Calculated properties

Compound  Symmetry  Case  Theory  Remark  Result
Zn2SeTe  #160  -1% uniaxial strain along [0001]  GGA-PBEsol  -  mean transverse strain 0.252 %
Sr5OSe4  #139  -  GGA-PBEsol  -  density 4.625 g/cm³; mean distance to the nearest neighbour 2.858 Å; lattice constant a 4.306 Å; lattice constant c 29.81 Å; mean distance from the Sr site to its first shell of neighbours 2.992 Å
CdHgSe2  #156  -  PET-OMAD-S+D3(BJ) (machine-learned potential)  -  lowest optical phonon at the zone centre (negative if imaginary) 18.35 cm⁻¹
IrRuGeSi  #99  +1% biaxial strain in the (001) plane, other dimensions held  SevenNet-l3i5 (machine-learned potential)  -  lowest optical phonon at the zone centre (negative if imaginary) -46.87 cm⁻¹
tetragonal TlInTe2  I4/mcm  -  r2SCAN meta-GGA  -  formation energy -0.49 eV/atom
TiSiC2  #156  -0.75% biaxial strain in the (0001) plane  PBE+D2  -  hole mass (harmonic mean over directions) 0.550 m_e; energy relative to the unstrained cell 1.559 meV/atom; mean in-plane stress, positive in tension -2.697 GPa
Mn2RhBa3O9  #160  -  PET-OMat-S (machine-learned potential)  -  elastic constant C44 28.44 GPa; Poisson's ratio (Hill average) 0.280; longitudinal speed of sound in a polycrystal 4.994 km/s; transverse speed of sound in a polycrystal 2.761 km/s; elastic Debye temperature 380.6 K
Al5P4As  #44  -  HSE06@PBE  -  calculated band gap 2.11 eV
TiO2  #62  -1% biaxial strain in the (010) plane  PET-OMAD-S (machine-learned potential)  -  energy relative to the unstrained cell 0.201 meV/atom; mean in-plane stress, positive in tension -0.264 GPa
NaMn7O12  Im-3  -  r2SCAN meta-GGA  -  net magnetic moment 1.30 μB/atom
Cr3W2Ta3N4  #99  +1.2% biaxial strain in the (001) plane  GGA-PBE  -  lattice constant a 3.062 Å; lattice constant c 14.90 Å; density 13.34 g/cm³; mean distance to the nearest neighbour 2.113 Å; shortest distance from Ta to its first shell of neighbours 2.189 Å; longest distance from Ta to its first shell of neighbours 2.293 Å
BaFe2P2I2  Immm  +1% uniaxial strain along [100], other dimensions held  GGA-PBEsol  -  mean distance to the nearest neighbour 2.390 Å; shortest distance from P to its first shell of neighbours 2.093 Å; longest distance from P to its first shell of neighbours 2.093 Å
AlB5N6  Amm2  -  LAK  -  mean electron effective mass 0.67 m_e
LaH2F  P6/mmm  +1.6% uniaxial strain along [11-20], other dimensions held  GGA-PBEsol  -  energy relative to the unstrained cell 1.180 meV/atom; uniaxial stress, positive in tension 1.666 GPa
Cd6S3Se2Te  #8  +0.5% uniaxial strain along [100]  DFT-LDA  -  energy relative to the unstrained cell 0.070 meV/atom; uniaxial stress, positive in tension 0.240 GPa
Sn2CdZnPbS5  #107  -  PET-OMAD-S (machine-learned potential)  -  lowest optical phonon at the zone centre (negative if imaginary) -132.1 cm⁻¹
SbNiO3  #167  -  MACE-MPA-0 (machine-learned potential)  doubtful: it relaxed to a cell whose proportions differ from the given one's by over 8%  volume 12.1 Å³/atom
Pb3S2Se  P-3m1  -3% biaxial strain in the (0001) plane, other dimensions held  GGA-PBEsol  -  energy relative to the unstrained cell 20.48 meV/atom; mean in-plane stress, positive in tension -4.258 GPa
Ag2KBN2  #139  -  PET-OMat-S (machine-learned potential)  -  elastic constant C11 62.00 GPa; elastic constant C12 68.13 GPa; elastic constant C13 60.33 GPa; elastic constant C33 114.1 GPa; elastic constant C44 9.30 GPa
ZrAl2BaO6  #123  -  DFT-LDA  doubtful: it includes the strain energy of another functional's geometry  formation energy -3.26 eV/atom
Ni6FeMn  #123  -1.6% biaxial strain in the (001) plane  PET-OMat-S (machine-learned potential)  -  energy relative to the unstrained cell 4.397 meV/atom; mean in-plane stress, positive in tension -4.101 GPa
Al5P2As3  R3m  +0.5% biaxial strain in the (0001) plane  GGA-PBE  -  static dielectric constant 11.2
HfSnS4  P-3m1  -  HSE06 hybrid DFT  -  calculated band gap 1.74 eV
Ag2Li3F5  #71  -1.6% biaxial strain in the (001) plane  GGA-PBEsol  -  longest distance from Ag to its first shell of neighbours 2.642 Å; strain normal to the (001) plane 1.377 %